Calculated properties

1. IrRh₂O₆ (space group P4₂/mnm, #136): DFT-r2SCAN log moment slope with log volume 1.76, hydrostatic bulk modulus 270 GPa
2. NiFe₂Cr (space group I4̄m2, #119): DFT-r2SCAN log moment slope with log volume 1.07, hydrostatic bulk modulus 155 GPa
3. LaSr (space group P4/nmm, #129): DFT-r2SCAN log moment slope with log volume 1.57, hydrostatic bulk modulus 16.1 GPa
4. Pt₅Ni₄ (space group I4/mmm, #139): DFT-r2SCAN log moment slope with log volume 0.86, hydrostatic bulk modulus 236 GPa
5. Fe₄ZrHf (space group F4̄3m, #216): DFT-r2SCAN log moment slope with log volume 1.13, hydrostatic bulk modulus 143 GPa
6. Al₂Cr₃VC₂ (space group P3m1, #156): DFT-r2SCAN log moment slope with log volume 2.75, hydrostatic bulk modulus 158 GPa
7. Al₂Fe (space group Pnma, #62): DFT-r2SCAN log moment slope with log volume 2.38, hydrostatic bulk modulus 114 GPa
8. Fe3Co2 (space group P4/mmm): DFT-r2SCAN log moment slope with log volume 0.42, hydrostatic bulk modulus 195 GPa